Relaxed structures from a DFT study of the gas-phase oxidative addition Cu(hfac) + HCl → CuH(hfac)Cl; hfac: hexafluoroacetylacetonate

They can include metastable forms and fragments. Learned potentials proposed many of the starting structures.

A free molecule (5 C, 1 Cl, 1 Cu, 6 F, 2 H and 2 O atoms, triplet), relaxed in ωB97X-D3(BJ):
17
pbc="F F F"
Cu -0.742 -2.084 0.947
Cl -1.624 -3.865 1.617
H 0.771 -2.41 2.057
O 0.199 -1.66 -0.648
C 0.493 -0.49 -1.012
C 0.174 0.712 -0.371
H 0.499 1.654 -0.806
C -0.577 0.719 0.809
O -1.03 -0.272 1.442
C -0.942 2.072 1.466
F -0.405 3.111 0.812
F -2.272 2.224 1.475
F -0.501 2.098 2.729
C 1.303 -0.454 -2.33
F 1.568 0.8 -2.724
F 0.618 -1.064 -3.303
F 2.468 -1.093 -2.16

The reactants' complex (5 C, 1 Cl, 1 Cu, 6 F, 2 H and 2 O atoms, singlet), relaxed in ωB97X-D3(BJ):
17
pbc="F F F"
Cu 0.099 -0.062 -2.431
O -1.497 -0.009 -1.363
C -1.437 0.021 -0.106
C -0.318 0.023 0.741
H -0.497 0.053 1.813
C 1.018 -0.01 0.299
O 1.46 -0.047 -0.871
C 2.137 -0.006 1.373
F 2.866 -1.132 1.277
F 2.961 1.037 1.173
F 1.672 0.074 2.63
C -2.841 0.059 0.547
F -3.508 1.151 0.139
F -3.549 -1.021 0.18
F -2.8 0.084 1.89
Cl 1.647 -0.117 -4.089
H 2.588 -0.098 -3.204
